DFT results

Within DD-RSH-CAM, a hydrogen atom occupying a selenium lattice site in MgZn7Se8 in F-43m (site 16e of an ordered alloy, neighbours 3×Zn and 1×Mg, ⟨d⟩ = 2.47 Å) (remark: this method missed its lab check) is found to have a transition level ε(1-/1+) measured from the VBM of 2.47 eV and a transition level ε(1-/1+) measured down from the CBM of 0.73 eV.